DFT results

At the PBEsol on HSE06 geometries level, the Al_Hf–Nb_Hf pair in monoclinic hafnium(IV) oxide (charge +1, spin 1/2, about C1 symmetry, nucleus: O with 3 Hf at 2.03 to 2.16 Å, 2.94 Å from the atom with the most spin) (remark: a lower, rearranged state exists) shows an isotropic ¹⁷O hyperfine coupling a of -2.21 MHz, an axial ¹⁷O hyperfine coupling b (A∥ = a + 2b) of -6.05 MHz, a quadrupole coupling eQVzz/h of ¹⁷O of -0.89 MHz and a net spin on the atom (in its Voronoi cell) of 0.037 electrons.